Crystal & Case & Theory & Remark & Result \\
\hline
α-quartz O2Si & (C_Si + C_O) complex, charge -1, spin 1/2, about C1 symmetry, nucleus: Si with 3 O at 1.63 to 1.66 Å and 1 C at 1.85 Å, 1.85 Å from the atom with the most spin & r2SCAN on HSE06 geometries & this charge is never the stable one; the isotropic part lacks core polarization & isotropic HFCC of ²⁹Si 47.5 MHz; axial spin-dipolar term b of the ²⁹Si A-tensor (A∥ = a_iso + 2b) -3.35 MHz \\
amorphous-phase InGaZnO4 & Zn atom (bonded to 4 O; 3.00 Å from the defect) at an O vacancy holding one H (charge +1; as H on metal; the missing O was bonded to 3 In and 1 Zn; nearest metals Zn at 2.1 Å, In at 2.1 Å, In at 2.6 Å, In at 2.8 Å and Ga at 3.0 Å) & r2SCAN & such values missed their lab check; a learned potential made the glass; the structure isn't a minimum in HSE06 & ⁶⁷Zn C_Q -20.3 MHz; η (EFG) 0.79 \\